| Formula | Space group | System | Functional | Remark | Result |
|---|---|---|---|---|---|
| tetragonal Ag4Cu | I4/mmm | neutral Ag-on-Cu antisite defect, 25-atom host supercell | r2SCAN meta-GGA | - | average DOS within approximately ±0.4 eV of the Fermi level 0.249 states/eV per atom |
| cubic ZrCo4Pd | F-43m | neutral Zr-on-Pd antisite defect, 24-atom host supercell | r2SCAN+rVV10 | - | average DOS within approximately ±0.4 eV of the Fermi level 0.808 states/eV per atom; spin polarization near the Fermi level -48.73 %; net μ_spin per cell 21.87 μB; maximum site-projected spin moment 1.679 μB |
| trigonal La3Al4Si6 | P-3m1 | neutral La monovacancy (12-fold site), 52-atom host supercell | rev-vdW-DF2 | - | average DOS within approximately ±0.4 eV of the Fermi level 0.306 states/eV per atom |
| tetragonal Pd5CuAs | P4/mmm | - | r2SCAN+SOC | - | average DOS within approximately ±0.4 eV of the Fermi level 0.568 states/eV per atom |
| Y2Rh3Si | P63/mmc | - | SG4 | - | average DOS within approximately ±0.4 eV of the Fermi level 0.513 states/eV per atom |
| hexagonal V4AuCuC2 | P-6m2 | Pt on the Cu site, on 1 of 4 sublattice sites | r2SCAN+rVV10 | - | average DOS within approximately ±0.4 eV of the Fermi level 0.603 states/eV per atom |
| trigonal Cu2Al3 | P-3m1 | Zr on the Cu site, on 1 of 18 sublattice sites | AM05 | - | average DOS within approximately ±0.4 eV of the Fermi level 0.316 states/eV per atom |
| L12 TiPd3 | - | Nb on the Ti site, on 1 of 8 sublattice sites | HSE06 hybrid DFT | doubtful | average DOS within approximately ±0.4 eV of the Fermi level 0.661 states/eV per atom |
| orthorhombic Nb2WMo4 | Fmm2 | Ta on the Nb site (next to 2 Mo, 4 Nb and 2 W), dopant: Ta, 12.5% | AM05 | - | average DOS within approximately ±0.4 eV of the Fermi level 0.592 states/eV per atom |
| trigonal WMo2CrN4 | P3m1 | Sn on the Cr site (site 1 of 2), dopant: Sn, 25% | r2SCAN meta-GGA | - | average DOS within approximately ±0.4 eV of the Fermi level 0.374 states/eV per atom; spin polarization near the Fermi level 12.32 %; net μ_spin per cell 7.208 μB; maximum site-projected spin moment 2.663 μB |
| trigonal HfTaSe3Te | P3m1 | neutral Se monovacancy (site 1 of 3), 24-atom host supercell | r2SCAN meta-GGA | - | average DOS within approximately ±0.4 eV of the Fermi level 0.492 states/eV per atom |
| tetragonal MgV2O4 | I41/amd | Al on the Mg site, on 1 of 4 sublattice sites | DFT (PBEsol) | not the ground state | average DOS within approximately ±0.4 eV of the Fermi level 0.614 states/eV per atom; spin polarization near the Fermi level 68.91 %; net μ_spin per cell 16.09 μB; maximum site-projected spin moment 1.587 μB |
| orthorhombic NbMoPt2Al4 | Pmm2 | neutral Pt monovacancy (next to 6 Al, 4 Nb and 2 Pt), 32-atom host supercell | HSE06 hybrid DFT | - | average DOS within approximately ±0.4 eV of the Fermi level 0.394 states/eV per atom |
| cubic TaRhCu4 | F-43m | - | DFT (PBEsol) | - | average DOS within approximately ±0.4 eV of the Fermi level 0.420 states/eV per atom; Hill shear modulus 92.40 GPa; modulus of elasticity (Hill average) 243.2 GPa; stiffness matrix element C11 360.9 GPa; stiffness matrix element C12 150.4 GPa; stiffness matrix element C44 84.71 GPa |
| Sc9Al3O2 | P-3m1 | - | DFT (PBEsol) | - | average DOS within approximately ±0.4 eV of the Fermi level 0.844 states/eV per atom; Hill shear modulus 57.30 GPa; modulus of elasticity (Hill average) 142.4 GPa; stiffness matrix element C11 175.0 GPa; stiffness matrix element C12 53.17 GPa; stiffness matrix element C13 49.08 GPa |
| W2AgCuAl8 | P312 | Ta substituting for W (next to 9 Al and 3 Cu), 1 in 6 | r2SCAN-L | - | average DOS within approximately ±0.4 eV of the Fermi level 0.516 states/eV per atom |
| orthorhombic Sc2Ni5Cu5 | Pmmm | neutral Sc monovacancy (next to 10 Cu and 8 Ni), 24-atom host supercell | HSE06 hybrid DFT | - | average DOS within approximately ±0.4 eV of the Fermi level 0.374 states/eV per atom |
| tetragonal La2Ir2Pt2P3 | I-4m2 | neutral La monovacancy, 36-atom host supercell | DFT (PBEsol) | doubtful: it relaxed to a cell whose proportions differ from the given one's by over 8% | average DOS within approximately ±0.4 eV of the Fermi level 0.314 states/eV per atom |
| cubic Ag (metallic silver) | Fm-3m | - | DFT-LDA | doubtful | average DOS within approximately ±0.4 eV of the Fermi level 0.291 states/eV per atom |
| trigonal Li2WF6 | P-31m | neutral W-on-Li antisite defect, 27-atom host supercell | r2SCAN meta-GGA | - | average DOS within approximately ±0.4 eV of the Fermi level 0.723 states/eV per atom |
| orthorhombic WReSSe3 | Pmn21 | - | r2SCAN+D3(BJ) | - | average DOS within approximately ±0.4 eV of the Fermi level 0.448 states/eV per atom |
| hexagonal CaMg14Hf | P-6m2 | neutral Mg monovacancy (next to 12 Mg), 32-atom host supercell | BEEF-vdW | - | average DOS within approximately ±0.4 eV of the Fermi level 0.574 states/eV per atom |
| monoclinic Ca2Nb3O8 | C2/m | - | r2SCAN+rVV10 | doubtful: a missing or small moment may come from starting with too little spin, or none | average DOS within approximately ±0.4 eV of the Fermi level 0.274 states/eV per atom |
| monoclinic Hf3TaS2Se6 | P2/m | - | rVV10 | - | average DOS within approximately ±0.4 eV of the Fermi level 0.315 states/eV per atom; Hill shear modulus 24.97 GPa; modulus of elasticity (Hill average) 61.47 GPa; Poisson's ratio (Voigt–Reuss–Hill average) 0.231 |